Simulation summary

Cu_4 on clean GaAs(110), not reacted with the substrate / DFT (PBEsol) (remark: the same calculation in r2SCAN+rVV10 missed its lab check; an atom lies within the surface; rests on an intact structure that is metastable against reacting with the surface; the flat form isn't level) / energy of the heaped or upright form less the flat-lying form: -0.07 eV
3C-SiC:Ga (F-43m, [Ga] = 1.8×10²¹ cm⁻³, 3.7% of Si sites), neutral dopants on a regular lattice, r2SCAN cell of the dopant-free crystal, SOC off / r2SCAN meta-GGA (remark: not checked against measurements) / band velocity relative to the undoped band's (corrected for the array's band folding, at the Fermi surface): 0.92 / spectral weight kept by the unfolded band (at the Fermi surface): 79 % / share of the band on Ga (at the Fermi surface): 7.0 % / share of the band on the replaced atom before doping (at the Fermi surface): 1.0 %
AcBbA BcCaB-stacked α-In2Se3 bilayer with the fourfold-coordinated sides facing inward, compressed along the stacking direction at 2 GPa, stacking written bottom first, anions in caps / r2SCAN+rVV10 (remark: not checked against measurements; a layer's own planes slip at some shifts, so it may keep its form only by symmetry) / valence band maximum relative to the vacuum above (at 0.30 of the way from Γ to M): -6.745 eV / share of the valence band maximum on layer 1 from the bottom: 17 % / share of the valence band maximum on layer 2 from the bottom: 83 % / conduction band minimum relative to the vacuum above (at Γ): -5.805 eV / share of the conduction band minimum on layer 1 from the bottom: 47 % / share of the conduction band minimum on layer 2 from the bottom: 53 %
CF3I → CF2I + F (gas phase) / ωB97M-V//ωB97X-D3(BJ) (remark: not checked against measurements) / bond dissociation energy at 0 K: 5.17 eV
H2O* + I* → HI* + OH* on the Si-terminated (10-11) surface of hexagonal MoSi2 / harmonic transition-state theory on r2SCAN+rVV10//rev-vdW-DF2 (remark: the same calculation in rev-vdW-DF2 missed its lab check on barriers) / log10 of the backward rate constant in s⁻¹ (300 °C, per site at unit coverages): 9.8
clean (001) surface of C54-type TiSi2, HfCl4 adsorbed on a full inhibitor layer of pyridine (bound by pyridine → C5H4N* + H*; 3.8 per nm²), less one molecule per cell,, cell footprint 1.57 nm² / transition-state theory on r2SCAN+rVV10 (remark: not checked against measurements; the slab has a lower form; with estimated vibrations) / Arrhenius activation energy of molecular desorption (250 °C): 0.87 eV / log10 of the prefactor of molecular desorption in s⁻¹ (250 °C): 17.6 / log10 of the rate constant of molecular desorption in s⁻¹ (150 °C): 7.3 / log10 of the rate constant of molecular desorption in s⁻¹ (250 °C): 9.3 / log10 of the rate constant of molecular desorption in s⁻¹ (350 °C): 10.6
pseudomorphic Al0.25Ga0.75N on GaN(0001), N atom (bonded to 3 Ga at 1.99 Å and 2 Al at 2.02 to 2.29 Å; 5.0 Å from the defect's centre; 4.0 Å into the Al0.25Ga0.75N from the interface at the N face (000-1) of GaN) at an N vacancy (charge +3; 0.9 Å into the GaN from the interface at the N face (000-1) of GaN) in a stack / HSE06 hybrid DFT (remark: one small model of the interface; the alloy is an ordered stand-in) / intrinsic-atomic-orbital (IAO) charge of N (ground state): -0.92 e
breakup of surface-bound TiHN into surface-bound TiH and N fragments on (100)-oriented, N/Ti-terminated TiN / harmonic transition-state theory on r2SCAN+rVV10//rev-vdW-DF2 (remark: the same calculation in rev-vdW-DF2 missed its lab check on barriers; the saddle has no imaginary mode on a rigid slab) / log10 of the forward rate constant in s⁻¹ (200 °C): -22.1 / log10 of the forward rate constant in s⁻¹ (300 °C): -16.0 / log10 of the forward rate constant in s⁻¹ (400 °C): -11.8 / log10 of the backward rate constant in s⁻¹ (300 °C, per site at unit coverages): 11.0
clean Al0.25Ga0.75N(10-10) surface, reaction Ga(CH3)3(g) → Ga(CH3)2* + CH3* (dissociative adsorption; Ga(CH3)2 goes to the N atom and CH3 to the Ga atom) at two bonded surface atoms (bare Ga and bare N), cell cross-section 1.29 nm² parallel to the surface / RPBE//r2SCAN+rVV10 (remark: not checked against measurements; one random arrangement of the alloy) / adsorption energy before reaction (negative if bound): -0.28 eV / reaction energy (from the separated reactants to the product): -1.21 eV
amorphous phase of In-Ga-Zn-O with 1:3:2 cation stoichiometry, O atom (bonded to 2 Ga and 1 Zn; 3.09 Å from the defect) at interstitial H (charge -1; as a hydroxyl; nearest metals Zn at 2.6 Å, Ga at 2.6 Å, Ga at 2.7 Å, In at 3.3 Å and In at 3.3 Å) / r2SCAN meta-GGA (remark: such values missed their lab check; a learned potential made the glass; metals trap two of the electrons, and in HSE06 such forms are almost never as stable as charge +1) / quadrupole coupling C_Q of ¹⁷O: 5.04 MHz / field-gradient asymmetry η: 0.75
melt-quenched amorphous InGaZnO4 (quench rate 3 K/ps), O atom (bonded to 2 In and 1 Zn; 2.50 Å from the defect) at an O vacancy (charge 0; the missing O was bonded to 2 In, 1 Ga and 1 Zn; nearest metals Ga at 1.5 Å, Zn at 1.8 Å, In at 2.0 Å, In at 2.5 Å and Zn at 3.3 Å) / HSE06 on r2SCAN geometries (remark: such values missed their lab check; a learned potential made the glass) / quadrupole coupling C_Q of ¹⁷O: 6.11 MHz
electron-attachment-induced dissociation of gaseous AuCl into Cl⁻ and a neutral gold atom / B2GP-PLYP-D3(BJ)//ωB97X-D3(BJ) (remark: not checked against measurements) / thermochemical threshold energy at 0 K: -0.67 eV
C2H4 adsorbed on the Co/Si-terminated CoSi(100) surface / r2SCAN+rVV10//rev-vdW-DF2 (remark: the same calculation in rev-vdW-DF2 missed its lab check on binding energies; the slab's lower magnetic state isn't used) / harmonic free energy of adsorption at 10 Pa (200 °C): -0.26 eV / harmonic free energy of adsorption at 10 Pa (300 °C): -0.03 eV / harmonic free energy of adsorption at 10 Pa (400 °C): 0.21 eV
bare Rh(111), C atom (bonded to 3 H and C; one of 2 alike) of intact adsorbed acetone, coverage 1.01 per nm² / r2SCAN ΔSCF on r2SCAN+rVV10 geometries (remark: not checked against measurements) / core-level C 1s binding-energy shift (relative to C bonded to 3 H and C in gaseous acetone, after adding the adsorbate-free surface's work function): -2.08 eV / initial-state part of the C 1s shift (relative to C bonded to 3 H and C in gaseous acetone, after adding the adsorbate-free surface's work function): 0.62 eV / final-state (screening) part of the C 1s shift (relative to C bonded to 3 H and C in gaseous acetone, after adding the adsorbate-free surface's work function): -2.70 eV
WO2S → WOS + O (gas phase) / ωB97M-V//ωB97X-D3(BJ) (remark: not checked against measurements; a ground state's spin is unsure; spin-contaminated) / bond dissociation energy at 0 K: 6.24 eV
W in Im-3m, Bi on W's site at the top of the slip by 1/2[1-11] on (110) / r2SCAN meta-GGA (remark: not checked against measurements) / segregation energy (on the site nearest the fault plane, negative if bound): -1.444 eV / change in the fault energy per 1% of sites (estimated for a dilute random solution): -63.6 mJ/m²
amorphous phase of In-Ga-Zn-O with 2:1:3 cation stoichiometry, O atom (bonded to 1 In, 1 Ga and 2 Zn; 3.80 Å from the defect) at interstitial H (charge -1; as a hydroxyl; nearest metals Zn at 2.4 Å, Zn at 2.5 Å, In at 2.6 Å, In at 2.6 Å and In at 2.7 Å) / LAK on r2SCAN geometries (remark: such values missed their lab check; a learned potential made the glass; metals trap two of the electrons, and in HSE06 such forms are almost never as stable as charge +1; includes a lasting rearrangement of the glass; the sign means little, as η is near 1) / quadrupole coupling C_Q of ¹⁷O: -1.95 MHz
electron-impact ion-pair formation from gas-phase WOCl4(OH2) producing WOCl4⁻ and H2O⁺ / B2GP-PLYP-D3(BJ)//ωB97X-D3(BJ) (remark: not checked against measurements) / thermochemical threshold energy at 0 K: 9.59 eV
clean bixbyite In2O3(111) surface, S atom (in C2H5S; bonded to C, and to 2 In of the surface) of reacted EtSH (split into C2H5S (on In) and H (on O)), at a coverage of 0.56/nm² / r2SCAN on r2SCAN+rVV10 geometries (remark: other products may be lower) / Bader charge of S (ground state): -0.56 e / Bader charge of S (with the core hole, counting its charge): -0.34 e / adsorbate's gain of Bader electrons with the core hole (which overstates the charge transfer): 0.40
gaseous GeH(NH2)2, name: diamidohydridogermanium / r2SCAN-D4//ωB97X-D3(BJ) (remark: not checked against measurements) / vertical ionization energy: 7.33 eV / adiabatic ionization energy: 6.39 eV / vertical electron affinity: 0.42 eV / adiabatic electron affinity: 1.29 eV / anion vertical detachment energy: 2.22 eV
otherwise H-saturated Ge(110), reaction GeH2(g) → GeH2* (addition to dangling bonds; the Ge atom bridges the two sites) at two bonded surface atoms (bare Ge and bare Ge), cell cross-section 1.36 nm² parallel to the surface / HSE06-D3(BJ)//r2SCAN+rVV10 with a ωB97M-V cluster correction (remark: not checked against measurements) / reaction energy (from the separated reactants to the product): -1.98 eV
gas-phase dissociative ionization e⁻ + AlMe(NMe2)2 → Al(NMe2)2 + CH3⁺ + 2 e⁻ / r2SCAN-D4//ωB97X-D3(BJ) (remark: not checked against measurements) / thermochemical threshold energy at 0 K: 13.45 eV
amorphous In-Ga oxide (In:Ga = 2:1), O atom (bonded to 3 In; 2.92 Å from the defect) at an O vacancy holding one H (charge -1; as H on metal; the missing O was bonded to 2 In and 1 Ga; nearest metals In at 1.4 Å, In at 1.9 Å, Ga at 2.2 Å, In at 3.4 Å and In at 3.4 Å) / LAK on r2SCAN geometries (remark: such values missed their lab check; a learned potential made the glass; metals trap two of the electrons, and in HSE06 such forms are almost never as stable as charge +1) / quadrupole coupling C_Q of ¹⁷O: 2.73 MHz
WOCl3 adsorbed on Si-terminated t-WSi2(112) / optB88-vdW//rev-vdW-DF2 (remark: the same calculation in rev-vdW-DF2 missed its lab check; the surface itself rearranges; some starts fell apart, so it may be short-lived) / adsorption energy (negative if bound): -3.04 eV / formation energy (against W(s), HCl(g), H2O(g) and H2(g)): -3.62 eV
gas-phase reaction CBr3 → CBr2 + Br / a collision-limit estimate on PBE0-D3(BJ) (remark: not checked against measurements) / log10 of an upper bound on the high-pressure rate constant in s⁻¹ (200 °C): -10.7 / log10 of an upper bound on the high-pressure rate constant in s⁻¹ (300 °C): -6.0 / log10 of an upper bound on the high-pressure rate constant in s⁻¹ (400 °C): -2.7
AlCl adsorbed on the Ni (111) facet / rev-vdW-DF2 / shortest bond from adsorbate Al to surface Ni: 2.35 Å / Al-Cl bond length within the adsorbate: 2.09 Å
aqueous conversion of [La(SO4)(H2O)7]⁺ (capped square antiprismatic, singlet, ligand bound by 2 sulfuryl O) to [La(SO4)(H2O)8]⁺ (capped square antiprismatic, singlet, ligand bound by 1 sulfuryl O), balanced by liquid water; ligand, in any protonation state: sulfate / PBE0-D3(BJ)/SMD//B3LYP-D4 with no outer waters (remark: not checked against measurements) / standard Gibbs energy change at 25 °C: 12.7 kJ/mol
aqueous reaction H3PO4 + Ga(OH)2(OGaF(OH)(H2O))(H2O) → P(O)(OH)2(OGaF(OH)(H2O)) + Ga(OH)3(H2O), in pure water, 1 M undissociated molecules, continuum solvation only / ωB97M-V/SMD//B3LYP-D4 (remark: checked against only a few measurements) / Gibbs energy of reaction at 25 °C: 1.9 kJ/mol / electronic energy of reaction: 5.4 kJ/mol
trigonal Al3Cu2 in P-3m1, vacancy on the Cu sublattice (VCu) / DFT (PBEsol) (remark: the same calculation in r2SCAN missed its lab check on diffusion in compounds) / effective formation energy (stoichiometric crystal at 300 °C): 0.22 eV
SiGe (F-43m) with Al on 6.25% of the Ge sites (1.5×10²¹ cm⁻³), ordered alloy, periodic array of neutral dopants, at the undoped r2SCAN lattice / r2SCAN meta-GGA (remark: not checked against measurements) / change from spin-orbit coupling in the Fermi level's depth in the band (undoped host with as many holes in rigid bands): 0.056 eV
amorphous SiO2 with 4.1 OH per nm², etch step (*O)2Si(OH)2 + HF(g) → (*O)SiF(OH)2 + *OH (HF breaking the Si-O back bond; once the site has reacted with 1 H2O), at the Si that starts bonded to O at 1.61, O at 1.63, O at 1.63 and O at 1.63 Å, whose 1.63 Å bond breaks, 1.45 nm² cell / HSE06-D3(BJ)//r2SCAN+rVV10 with a CCSD(T) cluster correction (remark: r2SCAN+rVV10 missed its lab check on barriers; one patch of a glass that a learned potential made; one site of one small amorphous model; the surface is metastable, as it has a lower form) / activation barrier (from the adsorbed state): 1.47 eV / transition-state energy (relative to the separated reactants): 0.92 eV / reverse barrier: 1.24 eV
monoclinic (P21/c) Hf0.5Zr0.5O2 with La on 6.25% of the cation sites and P on 6.25% of the cation sites, stress-free, one quasi-random Hf14Zr14La2P2O64 cell / r2SCAN+rVV10 (remark: not checked against measurements) / Hill bulk modulus: 171 GPa / Hill shear modulus: 76 GPa